matlockite (PbFCl) in P4/nmm, (100) face, 4.1 Å film
functional: RPBE
ionization energy: 7.02 eV

ordered CuIn0.5Al0.5O2(10-10) slab in P-3m1, 8.1 Å film
functional: PBE+U+D3(BJ)
ionization energy: 5.14 eV